compound, symmetry, system, theory, remark, result
a 4-layer stack of WSe2 in AbA BcB AbA BaB stacking, -, "sites lettered from the bottom, anions in capitals", r2SCAN+rVV10, not checked against measurements, interlayer binding energy (per interface) 22.03 meV/Å²; electrostatic potential step (vacuum above minus below) 0.6 mV; out-of-plane 2D polarization (positive upward) 0.005 pC/m
otherwise H-covered Si(001)-2×1, -, "reaction GeH4(g) → GeH3* + H* (dissociative adsorption) at neighbouring atoms of two dimers in one row (bare Si and bare Si), 2.36 nm² cell", transition-state theory on RPBE//r2SCAN+rVV10, r2SCAN+rVV10 missed its lab check on barriers; the saddle may be that of another motion, "log10 of the rate of crossing the barrier in s⁻¹ (from the gas at 1 Torr, per free site, 400 °C) 2.3; log10 of the rate of crossing the barrier in s⁻¹ (from the gas at 1 Torr, per free site, 600 °C) 2.5; log10 of the rate of crossing the barrier in s⁻¹ (from the gas at 1 Torr, per free site, 800 °C) 2.7; log10 of the rate of crossing the barrier in s⁻¹ (from the gas at 1 Torr, per free site, 1000 °C) 2.8"
elementary step *NH₂ → *NH + *H on the Ni/Si-terminated (010) facet of NiSi in the cell setting with b < a < c, -, -, harmonic transition-state theory on RPBE//rev-vdW-DF2, -, "log10 of the forward rate constant in s⁻¹ (200 °C) 3.1; log10 of the forward rate constant in s⁻¹ (300 °C) 4.9; log10 of the forward rate constant in s⁻¹ (400 °C) 6.1; log10 of the backward rate constant in s⁻¹ (300 °C, per site at unit coverages) 2.0"
Si-terminated bare CoSi₂(111) surface (outermost trilayer Si-Co-Si), -, "N atom (in C2H8NSi; bonded to 2 C and Si, and to Si of the surface) of reacted SiH3(NMe2) (split into C2H8NSi (on Co and Si) and H (on Co and Si)), adsorbed at a surface density of 0.91 × 10¹⁴ per cm²", r2SCAN+rVV10, other products may be lower, bond length N-C 1.48 Å; bond length N-Si 1.89 Å; bond length N-Si (to the surface) 1.94 Å; height above the adsorbate-free surface's top heavy atom 2.0 Å
"monoclinic (P21/c) Hf0.5Zr0.5O2 with Sc on 6.25% of the cation sites, compensating vacancies on 1.56% of the O sites and uncompensated vacancies on 3.12% of the O sites", -, "stress-free, one quasi-random Hf15Zr15Sc2O61 cell", DFT (PBEsol), not checked against measurements, mean static permittivity (at fixed strain) 19.3; mean optical permittivity 5.48; lowest principal static permittivity (at fixed strain) 16.1; middle principal static permittivity (at fixed strain) 20.0; highest principal static permittivity (at fixed strain) 21.7
the reaction Ir(acac)3* → Ir(CH3C(O)CC(CH3)O)(acac)2* + H* on Ir(111) precovered with 15.5 Si per nm², -, "1.61 nm² cell, acac: acetylacetonate", harmonic transition-state theory on r2SCAN+rVV10//rev-vdW-DF2, the same calculation in rev-vdW-DF2 missed its lab check on clean surfaces' barriers; an adsorbed state may be short-lived, "log10 of the backward rate constant in s⁻¹ (300 °C, per site at unit coverages) -13.8"
non-crystalline Ti₅₄Si₃₆N₁₀, -, prepared by the melt-quenching technique, DFT (PBEsol), a learned potential made the glass, typical distance from N to the nearest N 2.87 Å; typical distance from N to the nearest Si 3.08 Å; typical distance from N to the nearest Ti 2.01 Å; typical distance from Si to the nearest Si 2.46 Å; typical distance from Si to the nearest Ti 2.50 Å; typical distance from Ti to the nearest Ti 2.76 Å
amorphous HfOF2, -, "reaction Hf(hfac)2* + F* + Hhfac(g) → Hf(hfac)3* + HF(g) at a top Hf atom (originally bonded to 6 F), 1.39 nm² cell", rev-vdW-DF2//r2SCAN+rVV10, not checked against measurements; a state may be metastable; crowded by its periodic images; one site of one small amorphous model, reaction energy of the ligand's uptake 0.54 eV
bare MgO(100), -, "Cl atom (bonded to Si, and to Mg of the surface; one of 4 alike) of intact adsorbed SiCl4, coverage 0.71 per nm²", r2SCAN+rVV10, a bond of the surface opens, bond length Cl-Si 2.18 Å; bond length Cl-Mg (to the surface) 2.63 Å; height above the adsorbate-free surface's top heavy atom 2.7 Å
amorphous Al₂O₃ with 7.2×10¹⁴ OH/cm², -, "reaction O-H* + SiH3Cl → O-SiH2Cl* + H2, cell footprint 1.11 nm², gas pressure set to 10 Pa", transition-state theory on ωB97M-V//r2SCAN+rVV10, r2SCAN+rVV10 missed its lab check on sticking probabilities; a higher saddle may lie on the way; includes a surface proton's move; one patch of a glass that a learned potential made; other bonds change too; the slab has a lower form; with estimated vibrations, "log10 of the net rate per site in s⁻¹, ignoring competing reactions (150 °C) -3.2; log10 of the net rate per site in s⁻¹, ignoring competing reactions (250 °C) -2.7; log10 of the net rate per site in s⁻¹, ignoring competing reactions (350 °C) -2.3; log10 of the net rate per site in s⁻¹, ignoring competing reactions (450 °C) -2.0"
low-density a-InGaZnO₄ model with ρ = 5.53 g·cm⁻³, -, "O atom (bonded to 3 In and 1 Zn at 2.10 to 2.29 Å), defect-free, melt-quenched sample 5", LAK on r2SCAN geometries, such values missed their lab check; a learned potential made the glass, quadrupole coupling C_Q of ¹⁷O 2.09 MHz
Mo₃Al intermetallic, #223, nickel-for-molybdenum substitution, r2SCAN meta-GGA, not checked against measurements, "formation energy relative to that of Ni's most stable site (extreme Mo-rich limit, where a native defect costs no energy) 1.89 eV; formation energy relative to that of Ni's most stable site (extreme Al-rich limit, where a native defect costs no energy) 0.00 eV; formation energy relative to that of Ni's most stable site (chemical potentials midway between their two extremes) 0.51 eV"